{"compound": "Mo((CH3)3CN)(N(CH3)2) adsorbed on Si-terminated tetragonal MoSi2(112)", "method": "rev-vdW-DF2", "remark": "this method missed its lab check", "formation energy ΔEf with respect to solid molybdenum and gaseous CH4, NH3 and H2 [eV]": 2.64}
{"compound": "an O vacancy near the interface of SiO2 on Si(110)", "system": "0.6 Å into the amorphous SiO2 from interface 2, at a site bonded to 2 Si, Fermi level at the VBM of Si, against O2 molecules", "method": "HISS", "remark": "one site in one model; not checked against measurements", "formation energy for a defect charge of +1 [eV]": 7.26, "formation energy for a defect charge of 0 [eV]": 4.79}
{"compound": "substitutional nitrogen impurity (N_O) in low-density (5.24 g cm⁻³) amorphous InGaZnO4", "system": "O site with Ga–O = 1.87 Å and In–O = 2.11, 2.15 Å before defect formation, EF = E_CBM, chemical potentials from ½N2 and ½O2", "method": "HISS", "remark": "a learned potential made the glass; not checked against measurements, and a related check on crystals missed; a single hole may be bound too weakly; one site in one model", "energy of formation for charge state 0 [eV]": 4.72}
{"compound": "N on O's site in amorphous In-Ga-Zn oxide (In:Ga:Zn = 5:1:6)", "system": "at an O site originally bonded to Zn at 1.99 Å, In at 2.05 Å, Zn at 2.12 Å, In at 2.31 Å, Fermi level at the conduction band minimum, against ½N2 and ½O2", "method": "HISS", "remark": "a learned potential made the glass; not checked against measurements, and a related check on crystals missed; one site in one model", "energy of formation for charge state +1 [eV]": 6.36, "energy of formation for charge state -1 [eV]": 4.22}